Ga₂ZrHf (P2₁/c, No. 14) by HSE06 => calculated Eg 0.00 eV
fluorotribromomethane (Pnma, No. 62) by LDA (remark: doubtful: it includes the strain energy of another functional's geometry) => formation energy from the elements -0.53 eV atom⁻¹